gas-phase dissociation Ni(EtCp)(OH)⁺ → Ni(OH) + EtCp⁺ / ωB97M-V//ωB97X-D3(BJ) (remark: not checked against measurements; spin-contaminated; a ground state's spin is unsure) / dissociation energy at 0 K 3.53 eV
reactant complex of the gas-phase ligand exchange Ir(CH2CHCHCH2)Cp + AlH3 → IrH(CH2CHCHCH2) + AlH2Cp, 2S+1 = 1 / ωB97M-V//ωB97X-D3(BJ) (remark: not checked against measurements) / enthalpy at 298 K relative to the separated reactants -85.5 kJ/mol
N on O's site in amorphous InGaZnO4, mean over 5 sites with 1 In + 1 Ga + 2 Zn around the defect's anion, Fermi level at the conduction band minimum, against ½N2 and ½O2 / HSE (remark: a learned potential made the glass; not checked against measurements, and a related check on crystals missed) / formation energy (charge -1) 3.87 eV
amorphous oxide of In and Ga in the atomic ratio 3:1, Ga atom (bonded to 4 O; 3.11 Å from the defect) at interstitial H (charge -1; as H on metal; nearest metals In at 1.8 Å, In at 2.0 Å, Ga at 2.8 Å, In at 3.0 Å and Ga at 3.1 Å) / HSE06 on r²SCAN geometries (remark: such values missed their lab check; a learned potential made the glass; usually not the lowest form at this charge) / quadrupole coupling C_Q of ⁷¹Ga 18.0 MHz
4H-SiC, $\mathrm{H_{i}}$-$\mathrm{Ti_{Si}}$, 4H polytype, charge +1, Cs symmetry, atom: the defect's H, with 1 C and 1 Ti as neighbours / r²SCAN / single-atom (Einstein) wavenumber (stiffest axis, with all other atoms held) 3165 cm-1 / single-atom (Einstein) wavenumber (middle axis, with all other atoms held) 606 cm-1 / single-atom (Einstein) wavenumber (softest axis, with all other atoms held) 518 cm-1
Al-terminated Al$_3$Ti(110) slab carrying adsorbed Al(CH$_3$CH(CH$_2$)CH$_3$)F$_2$ / RPBE//rev-vdW-DF2 (remark: the same calculation in rev-vdW-DF2 missed its lab check) / adsorption energy (negative if bound) -1.07 eV / formation energy (against Al(s), CH4(g), HF(g) and H2(g)) -0.46 eV
freestanding Hf$_{0.5}$Zr$_{0.5}$O$_2$ membrane with (101) faces and 5 cation layers, derived from the polar oIII polymorph (Pca2_1), [001] polar axis, Hf and Zr on alternating atomic planes, pristine surfaces / one-shot HSE06 on r²SCAN+rVV10 orbitals and geometries (remark: not checked against measurements) / energy of the crystal that it was cut from relative to the bulk monoclinic (P21/c) phase 66.1 meV per cation
(2×1)-reconstructed silicon (100) surface with one chlorine atom bonded to each dimer atom, one impact of a neutral 50 eV Ar atom, incident along the normal, aimed at a point 0.1 Å from the highest atom, which is Cl, on a line that passes 0.10 Å from Cl 1.9 Å above the top and 0.67 Å from Si at the top, slab at 0 K / r²SCAN (remark: not checked against measurements; one trajectory, not a mean) / lasting energy change (of the relaxed slab and whatever left it, at rest, over the untouched slab and the free projectile) 9.89 eV
Si$_2$H$_6$ on Cl-precovered Rh(111) (4.0 Cl/nm²), slab area 1.01 × 10⁻¹⁴ cm² per cell / rev-vdW-DF2 (remark: it may split as it lands) / shortest bond from adsorbate H to surface Rh 1.80 Å / longest Si-H bond length within the adsorbate 1.55 Å / Si-Si bond length within the adsorbate 2.36 Å
SiF$_4$* dissociation to SiF$_3$* + F* on Si-terminated PtSi(011) (cell axes ordered b < a < c) / harmonic transition-state theory on RPBE//rev-vdW-DF2 (remark: the reactant is unbound in this method, so this means little) / log10 of the forward rate constant in s⁻¹ (200 °C) 0.7 / log10 of the forward rate constant in s⁻¹ (300 °C) 2.6 / log10 of the forward rate constant in s⁻¹ (400 °C) 3.9
hydroxylated ($\bar{1}$11) face of monoclinic-phase HfO$_2$ bearing 2.3 terminal and 2.3 bridging OH groups per square nanometer, Cl atom (bonded to Hf of the surface; accepting an H bond from O) of reacted SiCl4 (split into Cl3Si (on Hf and O) and Cl (on Hf)), surface concentration Γ = 0.76 nm⁻² / r²SCAN on r²SCAN+rVV10 geometries (remark: other products may be lower) / Bader charge of Cl (ground state) -0.72 e / Bader charge of Cl (with the core hole, counting its charge) 0.04 e / adsorbate's gain of Bader electrons with the core hole (which overstates the charge transfer) 0.20
RuO$_4$ on H-precovered Ru(0001) (11.8 H/nm²), slab area 1.02 × 10⁻¹⁴ cm² per cell / rev-vdW-DF2 (remark: this method missed its lab check on clean surfaces; it may split as it lands; an adsorbed state may be short-lived; a ligand has nearly left the adsorbed molecule) / change in adsorption energy from the clean surface (positive if weaker) 1.29 eV
initially bare α-quartz SiO2(0001), closed by siloxane bridges, after replacing 7.0 O per nm² by 2 Cl each, reaction O(surface) + 2 HCl(g) → 2 Cl(surface) + H2O(g), 1.44 nm² cell / RPBE//r²SCAN+rVV10 (remark: not checked against measurements; a rebuilt layer, which a real surface needn't reach) / mean reaction energy (from zero up to this coverage) 0.28 eV / mean reaction energy (from 4.9 per nm² up to this coverage) 0.23 eV
gas-phase dissociative ionization e⁻ + Ru(CO)3(tBu-dad) → Ru(CO)3⁺ + tBu-dad + 2 e⁻, tBu-dad: 1,4-di-tert-butyl-1,4-diazabutadiene / B2GP-PLYP-D3(BJ)//ωB97X-D3(BJ) (remark: not checked against measurements; spin-contaminated) / thermochemical threshold energy at 0 K 10.37 eV
bare α-Al2O3(0001), C atom (bonded to H and 3 F) of intact adsorbed CHF3, coverage 0.73 per nm² / HSE06 ΔSCF on r²SCAN+rVV10 geometries (remark: its lab check passed, but had no case like this; less sure, as electrons probably drifted into a level that the hole pulls down) / core-level C 1s binding energy (from the vacuum level of the adsorbate-free surface, calibrated to one measured line) 298.49 eV
the aqueous reaction H2O2 + Y(OH)2(OYF(OH)(H2O))(H2O) → YF(OH)(OOH)(H2O) + Y(OH)3(H2O), undissociated molecules at 1 mol/L in pure water, no explicit solvent / r²SCAN-D4/SMD//B3LYP-D4 (remark: checked against only a few measurements) / Gibbs energy of reaction at 25 °C 24.4 kJ/mol